Formula & System & Method & Remark & Result \\
\hline
pristine C54-TiSi2(001) & tricarbonyl(trimethylenemethane)ruthenium adsorbed on a full inhibitor layer of 3-hexyne (bound by hexyne → C6H9* + H*; 2.6 per nm²), cell footprint 1.57 nm² & transition-state theory on r2SCAN+rVV10 & not checked against measurements; the slab has a lower form; with estimated vibrations & log10 of the rate constant of molecular desorption in s⁻¹ (150 °C) 12.5 \\
Mo(HN(CH3)2)(N(CH3)2)(NH2) adsorbed on Mo/N-terminated β-Mo2N(001) & - & rev-vdW-DF2 & this method missed its lab check & formation energy (against Mo(s), CH4(g), NH3(g) and H2(g)) 0.94 eV \\
V_O + 2 H near the a-Al2O3/a-InGaZnO4 interface & 2.0 Å into the a-Al2O3 from interface 1 & r²SCAN & one site in one model; a lower structure may be missing; the passivant doesn't stay bonded at the defect; includes a wider rearrangement of the stack; an unsure charge correction; its depth differs with its charge; not checked against measurements & passivation reaction energy (negative if exothermic) exchanging atoms with H2 molecules (Fermi level at mid-gap of amorphous InGaZnO4) -2.27 eV \\
InGaZnO4 in the amorphous phase & Ga atom (bonded to 4 O; 3.08 Å from the defect) at interstitial H (charge -1; as a hydroxyl; nearest metals Zn at 2.2 Å, Ga at 2.4 Å, Ga at 2.6 Å, In at 2.7 Å and Ga at 3.1 Å) & LAK on r2SCAN geometries & such values missed their lab check; a learned potential made the glass; the structure isn't a minimum in HSE06; metals trap two of the electrons, and in HSE06 such forms are almost never as stable as charge +1; includes a lasting rearrangement of the glass & quadrupole coupling C_Q of ⁷¹Ga -15.2 MHz \\